* CdPt₃ in Pm3̄m: OFR2 (remark: doubtful) Fermi-surface average of vF 4.021 10⁵ m/s
* In₂K in Imma: SOGGA volume 31 Å^3/atom
* Zn₂Ag₂Sr₃P₄ in P3̄m1: AM05 volume 22 Å^3/atom
* PdNi₂Ge in P4/mmm: MACE-MPA-0 (machine-learned potential) formation energy from the elements -0.3 eV/atom
* Ga2AlBP4 in P3m1, -1.5% biaxial strain in the (10-10) plane: GFN1-xTB (tight binding) wavenumber of the lowest-lying optical phonon at the Brillouin zone centre (negative if imaginary) 61.82 1/cm
* calcium dibromide in Fm3̄m: LAK theoretical smallest direct gap 4.423 eV
* V₂ScYO₈ in I4̄, +0.75% biaxial strain in the (001) plane: DFT (PBEsol) (remark: without LO-TO splitting) highest Γ-point phonon frequency 820 1/cm
* Zn₃Ir₂ in P3̄m1: PET-OMat-S (machine-learned potential) (remark: without LO-TO splitting) highest Γ-point phonon frequency 253 1/cm